Calculated properties

transition-state theory with Eckart tunneling on CCSD(T)//ωB97X-D3(BJ) gives the gas-phase formation of Al(NH2)3 and C2H6 from Al(C2H5)(NH2)2 and NH3 by protonolysis (remark: the same calculation in ωB97M-V missed its lab check on rates) a common logarithm of the high-pressure limiting rate coefficient in cm³ molecule⁻¹ s⁻¹ at 100 °C of -19.7, a common logarithm of the high-pressure limiting rate coefficient in cm³ molecule⁻¹ s⁻¹ at 200 °C of -18.4, a common logarithm of the high-pressure limiting rate coefficient in cm³ molecule⁻¹ s⁻¹ at 300 °C of -17.5 and a common logarithm of the high-pressure limiting rate coefficient in cm³ molecule⁻¹ s⁻¹ at 400 °C of -16.8.